DFT results

* Cu2CoSnS4 (Fmm2): SCAN maximum spin magnetic moment on a single atom 2.214 μB
* AlMnO3 (P-1, No. 2), +2.4% biaxial strain in the (001) plane, other dimensions held: DFT-PBE maximum spin magnetic moment on a single atom 3.576 μB, strain-induced change in total energy 14.06 meV atom⁻¹, average in-plane stress (tensile positive) 9.685 GPa
* O3Pr2 (P-3m1, No. 164), +0.5% uniaxial strain along [0001]: DFT-HSE06 maximum spin magnetic moment on a single atom 1.892 μB
* BiO6Sc2Ti (R3, No. 146): DFT-PBE maximum spin magnetic moment on a single atom 0.319 μB
* Co2O7SnW (Cm, No. 8): PBE+U maximum spin magnetic moment on a single atom 2.621 μB
* Ni4O8SiTi (F-43m, No. 216): vdW-DF2 maximum spin magnetic moment on a single atom 1.554 μB
* BiFe2O6P (R3m, No. 160), spins alternating (10-11) planes: PBE+U maximum spin magnetic moment on a single atom 4.151 μB
* CoF4KLi (P63, No. 173): DFT-r2SCAN maximum spin magnetic moment on a single atom 2.700 μB
* F5Li5NiO (P4/mmm, No. 123): PBE+U maximum spin magnetic moment on a single atom 1.760 μB
* Bi2MnSe2Te2 (R3m, No. 160), +2% biaxial strain in the (0001) plane: DFT (LDA) maximum spin magnetic moment on a single atom 4.654 μB
* As2CoHgO7 (C2/c, No. 15): DFT-r2SCAN maximum spin magnetic moment on a single atom 2.690 μB
* Ba2ZrMoO6 (Fm-3m), -1.2% uniaxial strain along [111]: DFT-PBEsol (remark: doubtful) maximum spin magnetic moment on a single atom 0.400 μB
* NiAs-type MnSe (P63/mmc), +1% biaxial strain in the (0001) plane: DFT-PBE maximum spin magnetic moment on a single atom 3.958 μB, strain-induced change in total energy 0.928 meV atom⁻¹, average in-plane stress (tensile positive) 1.075 GPa
* CoGeTi (P-62m, No. 189): RPBE maximum spin magnetic moment on a single atom 0.226 μB
* MnI2 (P-3m1), at 2 GPa: rev-vdW-DF2 (remark: not the ground state) maximum spin magnetic moment on a single atom 4.313 μB; vs measured: MnI2 (hexagonal, P-3m1) at ambient pressure: ordered moment = 4.6 μB (for Mn, neutron diffraction)
* CoGe3La5 (P63/mcm, No. 193): DFT-PBE maximum spin magnetic moment on a single atom 0.000 μB